DFT results

crystal & system & method & remark & ΔE, separated reactants → adsorbed products [eV] \\
\hline
amorphous SiO₂ with 4.1×10¹⁴ OH/cm² & reaction O-H* + Mo(C6H6)2 → O-Mo(C6H6)(C6H6·H)* at a full inhibitor layer of acetic acid (bound by AcOH + OH* → C2H3O2* + H2O; 3.4 per nm²), less one molecule per cell,, 1.45 nm² cell & HSE06-D3(BJ)//r²SCAN+rVV10 & not checked against measurements; a spectator ligand has slipped on or left its metal; a structure isn't fully relaxed; one patch of a glass that a learned potential made; the slab has a lower form & 0.59 \\